Calculated properties

Within DFT-r2SCAN, a threefold-coordinated C atom with one dangling bond and three Si neighbours, near the interface between SiO₂ and 4H-SiC(112̄0) (d = 0.9 Å into 4H-SiC from interface 1) (remark: one site in one model; shallow levels aren't counted) is found to have a stable charge with the Fermi level at the VBM of 4H-SiC of 0.00 e and a stable charge with the Fermi level at the CBM of 4H-SiC of -1 e.